DFT results

formula  case  functional  remark  N–H bond length [Å]  N–C bond length [Å]  N–Ta bond length [Å]  vertical position with respect to the top non-H surface atom prior to adsorption [Å]
amorphous Al2O3 with 7.2 OH groups/nm²  N atom (in C16H41N4Ta; bonded to H, 2 C and Ta) of reacted Ta(NtBu)(NEt2)3 (turned into C16H41N4Ta (with H2 from the slab, on O)), θ = 0.45 nm⁻²  r2SCAN+rVV10  one small patch, and a learned potential made the glass; the surface is metastable, as it has a lower form; other products may be lower  1.02  1.49  2.32  1.3